Simulation summary

r2SCAN+rVV10 gives MoCl5 adsorbed on a full inhibitor layer of trimethoxy(phenyl)silane (bound by SiPh(OMe)3 + H* → SiC8H11O2* + CH4O; 1.8 per nm²), less one molecule per cell, on amorphous Al₂O₃ with 7.2×10¹⁴ OH/cm² (surface cell area 1.11 nm²) (remark: one patch of a glass that a learned potential made; the slab has a lower form) a shortest distance from the molecule's Cl to the surface's Al of 2.65 angstrom, a shortest distance from the molecule's Mo to the surface's O of 2.15 angstrom, a Δz of the precursor's Mo from the undisturbed layer's top heavy atom, positive above it of -0.5 angstrom and a net charge of the adsorbed molecule by Bader charge analysis of -0.17 e.